Simulation summary

(CH3)3CN overlayer on tetragonal MoSi2(112) with Si termination, 1.65 nm² surface supercell / RPBE//rev-vdW-DF2 (remark: not checked against measurements; the surface itself rearranges) / adsorbate formation energy, averaged over all adsorbates at 4.2/nm², with respect to CH4(g), NH3(g) and H2(g) 5.00 eV
Cp-covered Mo(111), 1.55 nm² surface supercell / rev-vdW-DF2 (remark: not checked against measurements; lies above a mixture of thinner and denser layers in rev-vdW-DF2) / ΔEf per adsorbate at 3.2 nm^-2 vs. CH4(g) and H2(g), mean 4.29 eV